Simulation summary

formula  space group  system  method  remark  result
WNbSe₄  C2/m  -  PBE+D3(BJ)  -  a-axis lattice constant 25.83 Å; lattice constant b 3.349 Å; c-axis lattice parameter 5.806 Å; density ρ 8.039 g/cm3; avg. NN distance rNN 2.547 Å; cell angle beta (conventional cell) 102.9 deg
rock-salt ZrC  -  -  r2SCAN+rVV10  -  mean density of states in a window of roughly ±0.4 eV centred on EF 0.136 states/eV per atom
Sn₂GeS₂Se₄  Cm  two-dimensional (2D) nanosheet, 2 layers  LDA  doubtful: the gap is so narrow that the bands may be inverted  hole conductivity effective mass (directional harmonic mean) 0.341 m₀
Au₅K  P6/mmm  K-site Sr, 1 in 6  PET-MAD-S 1.6 (machine-learned potential)  -  energy of substitution -1.54 eV